monoclinic barium azide in #11 by r²SCAN+rVV10 => calculated band gap 4.2 eV
P4O7S in P-1 by DFT (r2SCAN) => volume 17 Å³ per atom
cubic MnV2O4 (100) surface in #227 by RPBE => adsorption energy of Cl by RPBE -1.52 eV
monoclinic Y24Al7OsO48 in #8 by PBE0 => density 5.21 g/cm³, energy above competing phases 56 meV/atom
orthorhombic CuMg2AlSe4 in #31, carriers: holes by HSE06 with spin-orbit coupling where it matters, averaged at 300 K, over all directions => mean hole mass in HSE06 1.73 mₑ
orthorhombic Na2Pt3Ga5 in #72 by DFT (r2SCAN) => volume 18 Å³ per atom
orthorhombic SrCaAg2 (010) surface in #51, slab: large by RPBE => adsorption energy of CO by RPBE -0.65 eV
orthorhombic CeHf2N4 in #63 by r²SCAN+rVV10 => energy of formation -1.9 eV per atom
monoclinic Ag8Hg4CoGe3O16 (110) surface in #5 by DFT (r2SCAN) => surface energy 0.6 J/m²
La17MnSn6O36 in P1 by DFT (r2SCAN) => volume 17 Å³ per atom
Na2RuONBr5 in Pnma by r²SCAN+rVV10 => density 3.74 g/cm³, energy above competing phases 74 meV/atom, cohesive energy 3.34 eV/atom
monoclinic ZnScMo3O8 in #9 by r²SCAN+U => bulk modulus 148 GPa
tetragonal VMo4Si3 (110) surface in #140 by DFT (r2SCAN) => work function 4.8 eV
Nd5AgSe8 in I-4 by r²SCAN+rVV10 => volume 25 Å³ per atom
Mo2GaC MAX phase (0001) surface, slab: large by RPBE => adsorption energy of CO by RPBE -1.962 eV
cubic TlIn26P27 in #216 by r²SCAN+rVV10 => net moment 0.0 μB per atom